crystal & space group & functional & remark & result \\
\hline
tetragonal AgPt & P4/mmm & PBEsol & doubtful & DOS within ~0.4 eV of E_F 0.743 states/eV per atom \\
Bi2Sb2Se3Te2S & Cm & PBE+D3(BJ) & - & V/N 28.5 Å^3/atom \\